Calculated properties

Q: What does B3LYP give for Mg2SnSi2O8 [C2/m] (on the lattice of Mg2SnGe2O8)?
A: The theoretical minimum direct band gap is 5.445 eV.